optB86b-vdW on r2SCAN geometries predicts that vacancy-assisted Ti migration in N3Nb4 in I4/mmm, #139 (replacing niobium, with a niobium-site vacancy as its partner) (remark: not checked against measurements; activation energies built on it missed their lab check) has a migration barrier (within the (001) plane) of 3.53 eV, a upper bound on the migration barrier (in all three dimensions) of 4.18 eV and a top of the highest hop in which the guest moves (above the lowest guest-vacancy pair) of 3.53 eV.